one H2 molecule on free-standing graphene with a six-atom hole (one ring) whose 6 rim atoms are replaced by O; r²SCAN+rVV10 (remark: r2SCAN+rVV10 missed its lab check on the few such cases measured); potential energy at the permeation saddle point relative to infinite gas–sheet separation 0.024 eV; Ead at the equilibrium physisorption distance (negative means bound) -0.051 eV; diffusion barrier through the sheet, starting from the physisorption site 0.074 eV
gas-phase oxidative addition of H2 to IrCl(CO)2 to form IrH2Cl(CO)2; ωB97M-V//ωB97X-D3(BJ) (remark: this method missed its lab check on transition metals' reaction enthalpies); enthalpy change of the reaction at 298 K -83.8 kJ mol⁻¹; ΔG_rxn (100 °C, 1 bar) -36.6 kJ mol⁻¹; ΔG_rxn (200 °C, 1 bar) -23.6 kJ mol⁻¹; ΔG_rxn (300 °C, 1 bar) -10.4 kJ mol⁻¹; ΔG_rxn (400 °C, 1 bar) 2.7 kJ mol⁻¹
glassy AlN, reaction Al-N + NH3 → Al-NH2 + H-N of one molecule with one Al-N bond, typical-bond average, N = 2; r²SCAN on r²SCAN+rVV10 geometries (remark: barely checked against measurements; a learned potential made the glass; probably about 0.2 eV too low, to judge by coupled cluster on molecules; the search is unsure in glasses with a metal; many such bonds gave no path; the molecule may have easier ways to react; at some sites the attacked bond doesn't fully break; at some sites it includes a lasting rearrangement of the glass); transition state energy ETS (referenced to the free gas and pristine glass) 3.86 eV
NiCp2 adsorbed on Ni-terminated δ-Ni2Si(100) (axes b < a < c) precovered with 6.4 CH3 per nm², 1.57 nm² surface supercell; RPBE//rev-vdW-DF2 (remark: the same calculation in rev-vdW-DF2 missed its lab check on clean surfaces); adsorption energy (negative values indicate binding) 0.56 eV; coverage-induced change in adsorption energy from the clean surface (positive if weaker) 0.99 eV
clean Ru(0001) compared with amorphous Al2O3 with an OH density of 7.2 nm⁻², initial uptake of tricarbonyl(trimethylenemethane)ruthenium after the inhibitor acetic acid (100 Pa; a layer with a one-molecule gap in each cell wherever it stays), partial pressure of the precursor: 10 Pa; transition-state theory on r²SCAN+rVV10 (no better than guessing on published processes) (remark: this method missed its lab check on sticking probabilities; first steps on ideal surfaces, not a film's selectivity; one patch of a glass that a learned potential made; the slab has a lower form; this approach missed its lab check on selectivity; uptake on Al2O3 is rough; uptake on Ru(0001) is rough); log10 of the relative uptake rate on Ru(0001) versus Al2O3 at 150 °C -0.7; log10 of the relative uptake rate on Ru(0001) versus Al2O3 at 250 °C -0.5; log10 of the relative uptake rate on Ru(0001) versus Al2O3 at 350 °C -0.3
zinc cluster (n = 2) on a bare TiN(111) substrate with an titanium-terminated surface, no reaction with the surface; DFT-PBEsol (remark: the same calculation in r2SCAN+rVV10 missed its lab check; the program warned about an electronic state; the slab's magnetism may be an artefact); energy of the heaped or upright form less the flat-lying form 1.41 eV
gaseous tetrahydrofuran (THF), O atom (bonded to 2 C), in the isolated-molecule limit; HSE06 ΔSCF on r²SCAN+rVV10 geometries; O 1s core ionization energy (vacuum-level reference, calibrated using one measured peak) 537.97 eV; O 1s binding energy shift relative to O bonded to 2 H in gas-phase H2O -1.93 eV
HfO4Zr [Pc], N_{i}, polar orthorhombic phase, Hf and Zr in alternate (001) planes, charge +2, spin 1/2, about C1 symmetry, nucleus: O with 1 N at 1.31 Å, 2 Hf at 2.17 to 2.29 Å and 1 Zr at 2.74 Å, 1.31 Å from the atom with the most spin; DFT-HSE06; ¹⁷O isotropic hyperfine coupling constant -18.0 MHz; electron–nuclear dipolar coupling constant T for ¹⁷O (A∥ = A_iso + 2T) -35.9 MHz; eQV_zz/h at the ¹⁷O nucleus -11.4 MHz; asymmetry parameter η 0.50; N↑ − N↓ in the atom's Voronoi cell 0.196 electrons; local s-channel spin population (PAW-sphere projection) 0.003 electrons
gas-phase dissociative ionization e⁻ + Se(SiMe3)2 → Se(SiMe3) + SiMe3⁺ + 2 e⁻; CCSD(T)//ωB97X-D3(BJ) (remark: not checked against measurements); thermochemical threshold at 0 K 9.84 eV
gas-phase ion-pair formation e⁻ + Ti(NMe2)3 → Ti(NMe2)2⁺ + NMe2⁻ + e⁻; ωB97M-V//ωB97X-D3(BJ) (remark: not checked against measurements); thermochemical threshold at 0 K 8.80 eV
the gas-phase dissociative ionization e⁻ + Ir(Me-amd)(CO)2 → Ir(CO)2⁺ + Me-amd + 2 e⁻, Me-amd: N,N'-dimethylacetamidinato; PBE0-D3(BJ)//ωB97X-D3(BJ) (remark: not checked against measurements; a ground state's spin is unsure); thermochemical threshold at 0 K 12.78 eV
N_O defect in a-In-Ga-Zn-O with a cation ratio of In:Ga:Zn = 2:3:1, for EF at the conduction band minimum and ½N2 and ½O2 reservoirs, at the oxygen site formerly bound to gallium at 1.84 and 1.87 Å and indium at 2.07 Å; HSE06 (relaxed in HSE06) (remark: a learned potential made the glass; not checked against measurements, and a related check on crystals missed; one site in one model; the glass itself moved as HSE06 relaxed it); defect formation energy, q = +1 6.33 eV; defect formation energy, q = 0 4.59 eV; defect formation energy, q = -1 3.48 eV
GaN, v_{Ga}–Si_{Ga}, charge +1, spin 3/2, about C1 symmetry, nucleus: Ga with 4 N at 1.93 to 1.94 Å, 3.89 Å from the atom with the most spin, mean of 2 alike; DD-PBE0 on HSE06 geometries (remark: a state with opposed spins is lower; the ground state is unsure; the isotropic part lacks core polarization); Fermi contact term for ⁶⁹Ga -33.9 MHz; axial hyperfine coupling constant b of ⁶⁹Ga (with A∥ = a + 2b) -0.42 MHz
amorphous Al2O3 between Pt(111) electrodes, Pt atom (bonded to 9 Pt at 2.70 to 2.92 Å; in the electrode's outer plane) in a stack; r²SCAN ΔSCF (remark: atoms' shifts narrowly missed their lab check; one small model of the interface); Pt 4f core-level shift relative to the mean binding energy inside the electrode -0.44 eV
hcp Re [P63/mmc]; PBEsol + Boltzmann transport (remark: the lattice has imaginary phonons at 295 K in one or more functionals); ρa(295 K), phonon-limited 13.9 μΩ-cm; electron-phonon resistivity at 295 K along [001] 9.73 μΩ-cm; ρph,avg at 295 K (average over directions) 12.2 μΩ-cm
low-density amorphous InGaZnO4 (5.24 g/cm³), Zn atom (neighbours O at 1.93, 1.96 and 2.00 Å; H at 1.62 Å; nearest metal Ga at 2.95 Å; 1.62 Å from the defect) at an O vacancy holding one H (charge +1; as H on metal; the missing O was bonded to 1 Ga and 2 Zn; nearest metals Ga at 1.6 Å, Zn at 2.0 Å, Zn at 2.1 Å, Zn at 3.4 Å and Ga at 3.6 Å); DFT-r2SCAN (remark: such values missed their lab check; a learned potential made the glass); ⁶⁷Zn quadrupolar coupling constant C_Q -12.6 MHz; electric field gradient asymmetry parameter 0.62
CH3I/Mo(111); RPBE//rev-vdW-DF2 (remark: the same calculation in rev-vdW-DF2 missed its lab check); adsorption energy (negative values indicate binding) -0.43 eV; formation energy referenced to gas-phase CH4, HI and H2 0.30 eV
the aqueous cleavage of the Si-N bond of Si(NH2)2F-NHSiH3 (a cluster model of silicon nitride) by water (helped by HF), 3 further explicit waters, etchant at 1 mol/L, associative path; LC-ωPBE-D3(BJ)/SMD//B3LYP-D4 (remark: this method missed its lab check); relative Gibbs energy of intermediate 3 (adduct, 25 °C, separated reactants = 0) -48.1 kJ mol⁻¹; ΔG(TS4) vs. separated reactants (Si-O formation, 25 °C) -35.4 kJ mol⁻¹; Gibbs free energy change from the separated reactants to the fourth intermediate (an adduct) at 25 °C -35.7 kJ mol⁻¹; Gibbs free energy of the fifth transition state (2 H transfers) relative to the separated reactants at 25 °C -31.5 kJ mol⁻¹; relative Gibbs energy of intermediate 5 (adduct, 25 °C, separated reactants = 0) -39.5 kJ mol⁻¹; Gibbs energy of the sixth transition state relative to the separated reactants (2 H transfers, 25 °C) -30.1 kJ/mol
an isolated pair of neutral Mn and Sn atoms, lowest electronic state found; scalar-relativistic r²SCAN; energy of the highest occupied orbital at an internuclear distance of 2.2 Å -4.88 eV; energy of the highest occupied orbital at an internuclear distance of 2.4 Å -4.64 eV
amorphous Ga2O3, O atom (bonded to 3 Ga; 3.03 Å from the defect) at an O vacancy (charge +2; the missing O was bonded to 3 Ga; nearest metals Ga at 2.3 Å, Ga at 2.4 Å, Ga at 2.7 Å, Ga at 3.0 Å and Ga at 3.3 Å); DFT-r2SCAN (remark: not checked against measurements; a learned potential made the glass; without the cell's charged background, about 0.2 eV higher per unit of positive charge; with the core hole its sign may differ); O 1s binding energy shift without final-state effects, relative to the O average in the defect-free film 0.58 eV; O 1s binding energy shift in the initial-state approximation, relative to the same atom without the defect 0.75 eV
bare (110) face of tungsten, inhibitor layer of diethyl disulfide (bound by Et2S2 → 2 C2H5S*), inhibitor coverage 0.7 nm⁻² (molecules), 1.48 nm² cell; r²SCAN+rVV10; mean S–W bond distance between adsorbate and surface 2.43 angstrom; average total Bader charge of the largest chemisorbed fragment of a molecule -0.61 e; dipole moment change per cell with respect to the uninhibited surface (positive end outward = positive) 0.94 e Å
Ta–W pair (neutral atoms, isolated), sign convention: + for a positive W end, state: lowest found; scalar-relativistic r²SCAN; electric dipole moment μ(r = 1.6 Å) -0.69 D; electric dipole moment μ(r = 1.8 Å) -0.49 D; electric dipole moment μ(r = 2 Å) -0.59 D
bond scission of adsorbed CH3C(CH3)O that gives CH3C(CH2)O* and H* on ruthenium (0001); harmonic transition-state theory on RPBE//rev-vdW-DF2 (remark: the reactant is unbound in this method, so this means little); 200 °C forward rate constant, log10(k/s⁻¹) 10.0; 300 °C forward rate constant, log10(k/s⁻¹) 10.5; 400 °C forward rate constant, log10(k/s⁻¹) 10.9
elementary step *SiO → *O + *Si on the Al-terminated (001) surface of θ-phase CuAl2; optB88-vdW//rev-vdW-DF2 (remark: the same calculation in rev-vdW-DF2 missed its lab check); activation barrier relative to the adsorbed reactant 0.49 eV; energy of the activated complex relative to the reactant in the gas phase -2.15 eV